At the r2SCAN level, the (100) surface of NdNiC2 (space group Amm2) (ending in half a plane of Nd over NiC2) shows an isotropic part of the surface stress tensor (positive for tension) of 1.0 N/m. According to r2SCAN, the TiNiGe (001) surface (space group Pnma) (top layer Ni, then Ge) has an isotropic part of the surface stress tensor (positive for tension) of 2.1 N/m. According to r2SCAN, the (101) surface of La5Si3O (space group I4/mcm) (ending in half a plane of La over La and Si) has an isotropic part of the surface stress tensor (positive for tension) of 0.4 N/m. At the r²SCAN+U level, the Tutton salt Rb2Ni(SeO4)2·6H2O (010) surface (top layer O, then OH) shows an isotropic part of the surface stress tensor (positive for tension) of 0.2 N/m. According to r²SCAN+U, a (100) slab of BiCoO(AsO4) (space group P-1) (top layer BiO, then O) has an isotropic part of the surface stress tensor (positive for tension) of 0.2 N/m. According to r²SCAN+U, the BaMnIrO6 (0001) surface (space group P312) (top layer half a plane of Ba, then 3 O) has an isotropic part of the surface stress tensor (positive for tension) of -0.5 N/m. According to r2SCAN, the L21 Ni2TaAl (110) surface (top layer Ni2TaAl, then Ni2TaAl) has an isotropic part of the surface stress tensor (positive for tension) of 3.2 N/m. At the r2SCAN level, the ullmannite-type PdSbSe (100) surface (top layer SbSe, then 2 Pd) shows an isotropic part of the surface stress tensor (positive for tension) of 1.7 N/m. At the r²SCAN+rVV10 level, the Ca2SnSe3 (10-12) surface (space group P-3m1) (top layer Ca2SnSe3, then Ca2SnSe3) shows an isotropic part of the surface stress tensor (positive for tension) of 0.6 N/m. According to r2SCAN, the WCo3 (100) surface (space group Pmmn) (top layer WCo3, then WCo3) has an isotropic part of the surface stress tensor (positive for tension) of 2.3 N/m. According to r2SCAN, the (112) surface of Ba3GeO5 (space group I4/mcm) (ending in half a plane of Ba over O) has an isotropic part of the surface stress tensor (positive for tension) of 0.0 N/m. According to r2SCAN, the CsSbO2 (110) surface (space group C2/c) (top layer Cs, then O) has an isotropic part of the surface stress tensor (positive for tension) of 0.2 N/m. According to r²SCAN+rVV10, the hafnium triselenide (130) surface (space group Cmcm) (top layer Se, then Se (out of HfSe), Hf (out of HfSe), Se and Se) has an isotropic part of the surface stress tensor (positive for tension) of 0.3 N/m. At the r2SCAN level, the D0a MoNi3 (001) surface (top layer 2 Ni, then MoNi) shows an isotropic part of the surface stress tensor (positive for tension) of 2.0 N/m. According to r2SCAN, the (120) surface of Ta9VO25 (space group I-4) (ending in O over O, O and O) has an isotropic part of the surface stress tensor (positive for tension) of 1.0 N/m. At the r2SCAN level, the (103) surface of YIrGe2 (space group Immm) (ending in YGe2 over 2 Ge) shows an isotropic part of the surface stress tensor (positive for tension) of 1.6 N/m.